Computed values

Li–Y pair (neutral atoms, isolated), lowest electronic state found, head-on collision, by centre-of-mass energy by scalar-relativistic LDA (remark: not checked against measurements) -> distance of closest approach at 1 eV 1.823 Å, distance of closest approach at 3 eV 1.568 Å, distance of closest approach at 10 eV 1.274 Å, distance of closest approach at 30 eV 1.011 Å, distance of closest approach at 100 eV 0.720 Å, distance of closest approach at 300 eV 0.4992 Å
OH-terminated amorphous Al<sub>2</sub>O<sub>3</sub> (7.2 OH nm⁻²), reaction O-H* + MoOF4 → O-MoOF3* + HF at a full inhibitor layer of acetic acid (bound by AcOH + OH* → C2H3O2* + H2O; 5.4 per nm²), less one molecule per cell,, 1.11 nm² cell by r2SCAN+rVV10 (remark: one patch of a glass that a learned potential made; the reference layer relaxed to a lower form; the slab has a lower form) -> q<sub>Bader</sub> of the reacting O atom at the transition state -1.41 e, q<sub>Bader</sub> of the reacting H atom at the transition state 0.68 e, q<sub>Bader</sub> of the reacting Mo atom at the transition state 2.94 e, q<sub>Bader</sub> of the reacting F atom at the transition state -0.71 e
iridium (Ir) in Fm-3m, bound vacancy–bromine pair, Br next to 12 Ir, including the vacancy's formation, Br taken from Br2 gas by RPBE on rescaled r2SCAN geometries (remark: not checked against measurements) -> solution energy without ZPE correction 4.77 eV, zero-point-corrected dissolution energy (zero-point term from r²SCAN) 4.78 eV
NiAl(110) (clean surface), surface Al atom (bonded to 6 Ni and 3 Al, and to Cl of the adsorbate; 0.1 Å above the adsorbate-free surface's top heavy atom; one of 4 alike) beside intact adsorbed SnCl4, coverage 1.08 per nm² by r2SCAN on r2SCAN+rVV10 geometries (remark: partly dissociated, with a bond stretched by over 18%; at best metastable, as a reacted form is lower) -> Bader effective charge of aluminum in the ground state 1.80 e, Bader charge on Al in the core-hole state, including the charge of the hole 0.40 e
Ia-3 phase of In<sub>2</sub>O<sub>3</sub> with titanium incorporated at 3.12% of its indium sites (9.5×10²⁰ dopants per cm³), periodic array of neutral dopants, site beside 6 O, at the undoped r2SCAN lattice, site symmetry 2, no spin-orbit coupling by TASK on r2SCAN geometries (remark: not checked against measurements; another form is close in energy, and other methods may prefer it) -> mean energy of the second-lowest Ti d level in the conduction band (above the valence band edge) 5.90 eV, bottom of the second-lowest Ti d level in the conduction band (above the valence band edge) 5.47 eV, top of the second-lowest Ti d level in the conduction band (above the valence band edge) 6.34 eV, filling of the second-lowest Ti d level in the conduction band 0.0 %, share on Ti of the second-lowest Ti d level in the conduction band 44 %
c-silicon, N–O complex (N<sub>i</sub>–O<sub>i</sub>), charge -1, Cs symmetry, local vibrational mode: the 3rd highest of 5, mainly a stretch of Si-N by HSE06 at r2SCAN's lattice -> harmonic wavenumber for a supercell of 64 lattice sites with single-k-point sampling 798 cm-1
wurtzite gallium nitride in P6<sub>3</sub>mc, Ti dopant on a Ga site, charge 0, spin 1/2, about Cs symmetry, nucleus: N with 3 Ga at 1.94 Å and 1 Ti at 2.04 Å, 2.04 Å from the atom with the most spin by HSE06 -> smallest-magnitude principal value of the ¹⁴N hyperfine tensor -2.10 MHz, intermediate-magnitude principal value of the ¹⁴N hyperfine tensor -4.28 MHz, ¹⁴N hyperfine A-tensor eigenvalue with the largest absolute value -4.77 MHz, core polarisation term of the ¹⁴N isotropic HFCC 0.10 MHz
InGaZnO<sub>4</sub> in a low-density amorphous state at 5.24 g/cm³, In atom (bonded to 5 O; 3.35 Å from the defect) at interstitial H (charge -1; as H on metal; nearest metals Zn at 1.6 Å, Zn at 1.7 Å, In at 3.3 Å, Zn at 3.4 Å and Zn at 3.4 Å) by r2SCAN (remark: such values missed their lab check, which had only other elements; a learned potential made the glass; usually not the lowest form at this charge; the sign means little, as η is near 1) -> ¹¹⁵In quadrupolar coupling constant C_Q 221 MHz, EFG tensor asymmetry 0.95
SiH<sub>2</sub>Cl(a) → SiH<sub>2</sub>(a) + Cl(a) on the Si-terminated (111) face of TiSi<sub>2</sub>, Strukturbericht C54 by optB88-vdW//rev-vdW-DF2 (remark: the same calculation in rev-vdW-DF2 missed its lab check) -> barrier height from the adsorbed reactant to the transition state 0.15 eV
Ni adatom on Al-terminated D513 Ni2Al3(10-11), ideal cut, lowest-energy termination by RPBE (remark: the same calculation in r2SCAN missed its lab check on pure metals' adatoms; a lower path may exist) -> barrier height for migration crosswise to [010] 1.56 eV, activation energy Q for diffusion transverse to [010], formation plus migration, at exact stoichiometry and 300 °C 2.30 eV
aluminum antimonide (AlSb) in F-43m, C dopant on an Al site, charge +1, no free-carrier scattering, 1e20 defects/cm³ by HSE06 (partly with r2SCAN force constants) + T-matrix and Boltzmann transport (remark: the same calculation in r2SCAN missed its lab check on dopants that give free carriers; the defect's scattering is probably a little low) -> lattice thermal conductivity κ<sub>L</sub> at 300 K including only the force-constant perturbation of the defect 32.7 W m-1 K-1
MeOH adsorbed on hydroxylated monoclinic HfO2(-111), with 2.3 terminal OH and 2.3 bridging OH per nm², coverage 0.76 per nm², intact by RPA+rSE@PBEsol//r2SCAN+rVV10 (remark: not checked against measurements) -> adsorption energy (negative if bound) -1.45 eV
(0001) surface of LaF<sub>3</sub>, reaction LaBr* + F* + SiBr4(g) → LaBr2* + SiFBr3(g) at a top La atom (originally bonded to 9 F), 1.33 nm² cell by r2SCAN+rVV10 (remark: not checked against measurements) -> reaction energy of the ligand's uptake -0.76 eV
anatase TiO2 in I41/amd, Ge migration by the interstitial mechanism, path: the lowest for long-range travel, charge +4 by HSE06 (remark: not checked against measurements) -> lowest eigenvalue of the saddle-point elastic dipole tensor relative to the orientation-averaged ground state (positive for lattice expansion) -3.5 eV, middle eigenvalue of ΔP = P<sub>saddle</sub> − ⟨P<sub>ground</sub> state⟩, with ⟨ ⟩ the average over orientations (positive for lattice expansion) -1.9 eV, max. principal value of the migration dipole tensor, transition state minus orientational average of the ground state (> 0 for expansion) 2.4 eV
clean Mo(110), MoCl5 adsorbed on a full inhibitor layer of butanal (bound by butanal → C4H7O* + ½ H2; 5.9 per nm²), 1.54 nm² cell by transition-state theory on rev-vdW-DF2//r2SCAN+rVV10 (remark: not checked against measurements; each molecule is taken to wait as the bound ion; it binds more strongly between the inhibitors; the adsorbed precursor is ionized, so this holds only at about one per cell; with estimated vibrations) -> Arrhenius desorption activation energy of the intact molecule at 400 °C 1.19 eV, log10 k<sub>des</sub> (k<sub>des</sub> in s⁻¹) for desorption of the intact molecule at 250 °C 5.4, log10 k<sub>des</sub> (k<sub>des</sub> in s⁻¹) for desorption of the intact molecule at 400 °C 7.9, log10 k<sub>des</sub> (k<sub>des</sub> in s⁻¹) for desorption of the intact molecule at 550 °C 9.5
decomposition of adsorbed CHNH<sub>2</sub> to adsorbed NH<sub>2</sub> and adsorbed CH on Co/Si-terminated CoSi<sub>2</sub>(110) by optB88-vdW//rev-vdW-DF2 (remark: not checked against measurements) -> Δ<sub>r</sub>E for separately adsorbed species -0.77 eV
(100) surface of HfF<sub>4</sub>, reaction Hf(OCH3)* + F* + Si(CH3)3(OCH3)(g) → Hf(OCH3)2* + SiF(CH3)3(g) at a top Hf atom (originally bonded to 6 F), 1.52 nm² cell by RPBE//r2SCAN+rVV10 (remark: not checked against measurements; a state may be metastable) -> reaction energy of the ligand's uptake -0.08 eV
Br-doped β-Ga<sub>2</sub>O<sub>3</sub> (C2/m, 2.78% of O sites substituted, 1.6×10²¹ cm⁻³), periodic array of neutral dopants, site beside 3 Ga (1 of them tetrahedral), at the undoped r2SCAN lattice, no spin-orbit coupling by LAK on r2SCAN geometries (remark: not checked against measurements; forms that distort the whole host were lower) -> ΔE<sub>V</sub> on doping (host-core aligned) 0.077 eV, retained spectral weight at the valence band maximum (VBM) 79 %, Br share of the VB edge 10 %, E<sub>C</sub>(doped) − E<sub>C</sub>(undoped) with the host cores aligned 0.010 eV, fraction of spectral weight preserved at the conduction band edge 96 %, Br share of the CB edge 1.1 %
CH<sub>3</sub>CO/Ru(10-11) adsorption system by r2SCAN+rVV10//rev-vdW-DF2 (remark: the same calculation in rev-vdW-DF2 missed its lab check) -> formation energy w.r.t. CH<sub>4</sub>(g) + H<sub>2</sub>O(g) + H<sub>2</sub>(g) 1.00 eV
Zr(NEtMe)4 adsorbed on α-cristobalite SiO2(101) with 4.9 single silanols per nm², coverage 0.61 per nm², intact by HSE06-D3//r2SCAN+rVV10 (remark: the same calculation in r2SCAN+rVV10 missed its lab check; at best metastable, as a reacted form is lower in r2SCAN+rVV10) -> adsorption energy (negative if bound) -1.17 eV
wurtzite GaN with Y on 8.33% of the cation sites, (0001) film at +1% biaxial strain, one quasi-random Ga44Y4N48 cell, uniform polarization reversal through the layered hexagonal structure by r2SCAN+rVV10 (remark: this method missed its lab check; real films switch at far lower fields) -> intrinsic E<sub>c</sub> from the steepest slope of the path (forward) 37.9 MV/cm, backward-switching intrinsic E<sub>c</sub>, from the steepest gradient of the energy–polarization path 37.8 MV/cm
the gas-phase dissociative electron attachment e⁻ + allyl → CH2CHCH + H⁻, parent molecule: allyl radical by ωB97M-V//ωB97X-D3(BJ) (remark: not checked against measurements) -> thermodynamic threshold (T = 0 K) 3.89 eV
Sn adsorbed on free-standing single-layer 2H-WSe<sub>2</sub> by dielectric-dependent range-separated hybrid r2SCAN -> charge state with the lowest formation energy at midgap E<sub>F</sub> 0.00 e, stable charge state, max. 1 e, lower limit of the stable charge-state range 0.00 e
HCO adsorbed on Si-terminated Mo3Si(110) by optB88-vdW//rev-vdW-DF2 (remark: the same calculation in rev-vdW-DF2 missed its lab check) -> formation energy w.r.t. CH<sub>4</sub>(g) + H<sub>2</sub>O(g) + H<sub>2</sub>(g) 1.43 eV